Computed values

Calculations on H migration (outward) at Al3Ta(110) (Al termination) (the most weakly bound atom of an adsorbed layer of 10.0 H atoms/nm² (7 per cell), with the others left on the surface, from its most stable site 2.15 to 5 Å deep to that up to 2.15 Å deep, no tunneling) with RPBE + harmonic transition-state theory on rescaled rev-vdW-DF2 geometries and vibrations (remark: not checked against measurements; a lower route may have been missed) yield a log10 of the rate coefficient in 1/s at 200 °C of 3.1, a log10 of the rate coefficient in 1/s at 300 °C of 4.8 and a log10 of the rate coefficient in 1/s at 400 °C of 6.1.

With harmonic transition-state theory on optB88-vdW//rev-vdW-DF2, we obtain for BH* → B* + H* on F-precovered Mo(110) (10.7 F/nm²) (1.12 nm² cell) (remark: the same calculation in rev-vdW-DF2 missed its lab check on clean surfaces' barriers; the layer rearranges into a higher form than its reference, and a lower one may exist; the layer has a lower arrangement that the search missed; the barrier may be too high, as the path starts above the reactants' lowest state) a base-10 logarithm of the forward reaction rate constant in s⁻¹ at 200 °C of 4.8, a base-10 logarithm of the forward reaction rate constant in s⁻¹ at 300 °C of 6.2 and a base-10 logarithm of the forward reaction rate constant in s⁻¹ at 400 °C of 7.1.

Calculations on P21/c-HfO2 (clamped to the polar phase's (111) plane at -2% biaxial strain, in its own lowest orientation) with HSE06 on r2SCAN+rVV10 geometries (remark: not checked against measurements; the monoclinic phase is strongly distorted) yield a computed energy gap of 6.27 eV.

Calculations on the reaction Ti(NH2)Cl4* → Ti(NH2)Cl3* + Cl* on N/Ti-terminated TiN(100) with harmonic transition-state theory on r2SCAN+rVV10//rev-vdW-DF2 (remark: the same calculation in rev-vdW-DF2 missed its lab check on barriers) yield a base-10 logarithm of the forward reaction rate constant in s⁻¹ at 200 °C of 4.8, a base-10 logarithm of the forward reaction rate constant in s⁻¹ at 300 °C of 6.2, a base-10 logarithm of the forward reaction rate constant in s⁻¹ at 400 °C of 7.2 and a log₁₀(k_−1/s⁻¹), reverse step, per site with θ = 1 for each reacting adsorbate, T = 300 °C of -0.9.

Calculations on the reaction [C4H7O]* + Ru(EtCp)2 → EtCp* + [C4H7O]Ru(EtCp)* (Ru(EtCp)2 = bis(ethylcyclopentadienyl)ruthenium) at a full inhibitor layer of butanal (bound by butanal → C4H7O* + ½ H2; 6.1 per nm²), less one molecule per cell, on clean (0001) facet of Co (1.47 nm² cell, gas at 10 Pa) with transition-state theory on optB88-vdW//r2SCAN+rVV10 (remark: not checked against measurements; a structure isn't fully relaxed; from a constrained structure, not a true saddle; the reference layer relaxed to a lower form; with estimated vibrations) yield a log10(k/s⁻¹) from the adsorbed state at 250 °C of -44.4.

With ωB97M-V//r2SCAN+rVV10, we obtain for the reaction C3H9OSi* + H* → C3H10OSi at a full inhibitor layer of (dimethylamino)trimethylsilane (bound by SiMe3(NMe2) + H* → SiC3H9* + C2H7N; 2.0 per nm²) on β-Si3N4(0001) with mixed OH/NH termination (6.0 and 6.0 groups per nm², respectively) (1.50 nm² cell) (remark: r2SCAN+rVV10 missed its lab check on layers' densities and losses; the product isn't quite the equation's; the slab has a lower form) a ΔE_r (gaseous product desorbed) of 4.44 eV.

With HSE06-D3//r2SCAN+rVV10, we obtain for NF3/anatase-TiO2(101), clean surface (coverage 0.86 per nm², reacted: split into NO (with O from the surface, unbound) and 3 × F (on Ti), 3 F-N bonds opened) (remark: not checked against measurements; other products may be lower) an energy change on reactive adsorption of the gas-phase molecule (negative if exothermic) of -4.33 eV.

With G0W0@r2SCAN + r2SCAN relaxation energies, we obtain for Cr on Si's site in alpha-quartz SiO2 in P3221 (remark: less sure for a partly filled d or f shell; an unsure finite-size correction; the carriers may be the host's own; a charge may not be stable; the host's gap may be too narrow; not converged with the cell's size; not checked against measurements) an ε(2+/+) − E_v of 1.21 eV.

Calculations on tin on a lattice site neighboring a lattice vacancy in diamond cubic elemental silicon in No. 227 (net spin 1 μB at charge -1 and 0 μB at charge -2) with DD-r2SCAN (remark: it has rearranged away from the named sites; such barriers missed their lab check, and real ones can be far lower) yield a ΔE_b for electron capture, q = -1 (classical, from potential energy curves along the configuration coordinate) of 0.10 eV and a Marcus barrier for electron capture in charge state -1 of 0.11 eV.

With PBEsol, we obtain for a single Ru adatom on the Cu(111) surface whose outermost layer is one-quarter Pt (remark: the same calculation in r2SCAN+rVV10 missed its lab check on metal adatoms; the added element's arrangement is assumed) an energy of adsorption from the free atom (negative for stable adsorption) of -3.933 eV.

With RPBE//r2SCAN+rVV10, we obtain for the removal of one surface atom as RuO4(g) on initially bare Ru(0001), after adsorbing 5.3 O per nm² (0.76 nm² cell) (remark: not checked against measurements; an upper bound) a removal energy at the easiest site found, with any ligands taken from the surface of 7.78 eV.

Calculations on Hf replacing Zn, plus added H, near the interface of an amorphous Al2O3 layer on amorphous InGaZn4O7 (2.3 Å into the amorphous InGaZn4O7 from interface 1) with HSE06 (remark: one site in one model; not checked against measurements) yield an energy released on binding a free H atom, with the defect in charge state +2 both before and after of 2.02 eV, an E_bind of H (isolated-atom reference, positive = stable against loss of the atom), E_F at the amorphous InGaZn4O7 VBM of 4.66 eV, a dissociation energy for release of a free H atom, E_F at midgap of a-InGaZn4O7 of 3.43 eV and an energy gain on capture of a free H atom (positive if bound), Fermi level at the a-InGaZn4O7 conduction band minimum of 2.62 eV.

Calculations on the abstraction saddle point of the gas-phase reaction MoO2Br2 + SiCl3 → MoO2Br + SiBrCl3 (doublet path) with ωB97X-D3(BJ) yield a breaking molybdenum–bromine bond distance of 2.52 angstrom, a Mo-Br Mayer bond order (breaking bond) of 0.71, an interatomic distance R(Si-Br) of the incipient bond of 2.55 angstrom and a MBO(Si···Br) for the bond being formed of 0.54.

With ωB97X-D3(BJ), we obtain for the transition-state structure for vapor-phase formation of W(OSiH2OSiH2OSiH2Cl)Cl4 from WCl5 and cyclo-(OSiH2OSiH2OSiH2) (doublet path; second reactant: a molecular model of a siloxane ring of three Si; surface modeled: silica) a magnitude of the imaginary vibrational frequency of 161 cm⁻¹, a net Hirshfeld charge on the first reactant moiety of 0.01 e and a spin density summed over the first reactant's atoms of 0.99.

Calculations on an isolated system of one neutral chromium atom and one neutral mercury atom (lowest electronic state found, relative to the separate atoms) with scalar-relativistic LDA (remark: not checked against measurements) yield an interaction energy ΔE_int at 1.3 Å of 48.45 eV, an interaction energy ΔE_int at 1.4 Å of 32.56 eV, an interaction energy ΔE_int at 1.5 Å of 21.81 eV, an interaction energy ΔE_int at 1.6 Å of 14.50 eV, an interaction energy ΔE_int at 1.8 Å of 5.942 eV and an interaction energy ΔE_int at 2 Å of 2.055 eV.

Calculations on MoCl5 adsorbed on a full inhibitor layer of trimethylamine (bound by NMe3 → C3H8N* + ½ H2; 3.4 per nm²) on clean (110) facet of W (1.48 nm² cell) with transition-state theory on optB88-vdW//r2SCAN+rVV10 (remark: not checked against measurements; with estimated vibrations) yield an Arrhenius desorption activation energy of the intact molecule at 400 °C of 3.42 eV, a common logarithm of k_des in s⁻¹ for the molecularly adsorbed species leaving intact at 250 °C of -14.3, a common logarithm of k_des in s⁻¹ for the molecularly adsorbed species leaving intact at 400 °C of -7.0 and a common logarithm of k_des in s⁻¹ for the molecularly adsorbed species leaving intact at 550 °C of -2.3.

Calculations on hydrogen interstitial in the subsurface region of IrSi(011) (Si-terminated) (axes b < a < c, 1.3 H atoms/nm², most stable site up to 2.15 Å deep) with BEEF-vdW on rescaled rev-vdW-DF2 geometries (remark: the same calculation in rev-vdW-DF2 missed its lab check on pure metals) yield a H solution energy relative to half a gas-phase H2 molecule (negative if exothermic) of 0.88 eV and an energy with respect to surface-adsorbed H of 1.12 eV.

With HISS, we obtain for a complex of added fluorine and a trivalent carbon center (back-bonded to three Si) near the interface in SiO2-covered polar-face 4H-SiC (0.9 Å into the 4H-SiC from interface 2, the C face, (000-1), of 4H-SiC against SiO2) (remark: one site in one model; the site was built around H, so may be tight; a lower structure may be missing; not checked against measurements) a reaction energy of defect passivation against molecular F2, with the Fermi level half the band gap above the 4H-SiC valence band edge (positive if endothermic, negative if exothermic) of -3.14 eV and a passivation reaction energy (negative if exothermic) from HF, releasing 1/2 H2 (Fermi level at mid-gap of 4H-SiC) of -0.10 eV.

With LC-ωPBE-D3(BJ)/SMD//B3LYP-D4, we obtain for the cleavage of the Si–N bond of the silicon nitride cluster model Si(OH)3-NHSi(OH)3 by HF in aqueous solution (3 further explicit waters, etchant at 1 mol/L, associative path) (remark: this method missed its lab check; the change with temperature is unreliable; ωB97M-V's Si-N barriers are far below those from measured etch rates) a lg(k/s⁻¹) per bond from Eyring theory at 80 °C and c(etchant) = 1 mol/L of 4.5.

With HSE06, we obtain for a vacancy on the silicon sublattice neighboring the hydrogen interstitial in zincblende Si0.5Ge0.5 (an ordered alloy, in its lowest form at each charge) (remark: not checked against measurements) a Fermi level above E_V at which the stable charge state changes between +1 and 0, for a hydrostatic volume change of -1.5% of 0.106 eV, a Fermi level above E_V at which the stable charge state changes between +1 and 0, for a hydrostatic volume change of +1.5% of 0.173 eV and a Fermi level above E_V at which the stable charge state changes between +1 and 0, for the lowest-energy defect orientation at +1% strain under uniaxial stress along [110] of 0.123 eV.

With BEEF-vdW on rescaled rev-vdW-DF2 geometries, we obtain for Cl in place of one Sc atom 2.6 Å below the Sc-terminated ScSi(010) surface (axes c < a < b, Cl relaxes off the site) (remark: the same calculation in rev-vdW-DF2 missed its lab check on pure metals; run without spin, though it may be magnetic; a whole plane shifted sideways, so it may depend on the slab's size; reference state: metastable, as a structure with a displaced host atom lies over 1 eV lower) an impurity segregation energy, E(this site) − E(same site type 4.8 Å deep) of 0.06 eV.

With HISS + transition-state theory with a kT/h prefactor, we obtain for an N vacancy near the interface of Si3N4 on the polar faces of Al0.25Ga0.75N (1.4 Å into the Al0.25Ga0.75N from interface 1, the metal face, (0001), of Al0.25Ga0.75N against Si3N4, total charge +2, reaction: H in the N vacancy → the vacancy + H on a nearby anion) (remark: one path at one site in one model; not checked against measurements) a log10(k_forward [s⁻¹]), ZPE included, at 125 °C of -20.0 and a log10(k_forward [s⁻¹]), ZPE included, at 400 °C of -6.3.

With ωB97M-V//ωB97X-D3(BJ), we obtain for gaseous C5F7 (SMILES FC1=[C]C(F)(F)C(F)(F)C1(F)F) (remark: not checked against measurements) an adiabatic ionisation potential (AIP) for forming the rearranged cation of 7.87 eV.

Calculations on gaseous InHBr2 (name: dibromohydridoindium) with binary-encounter-Bethe (BEB) theory on Hartree-Fock orbitals with an ωB97M-V threshold (remark: not checked against measurements) yield a total ionisation cross section σ_ion for 12 eV electrons of 0.580 Å², a total ionisation cross section σ_ion for 15 eV electrons of 2.69 Å², a total ionisation cross section σ_ion for 20 eV electrons of 5.85 Å², a total ionisation cross section σ_ion for 30 eV electrons of 9.35 Å², a total ionisation cross section σ_ion for 50 eV electrons of 11.9 Å² and a total ionisation cross section σ_ion for 70 eV electrons of 12.2 Å².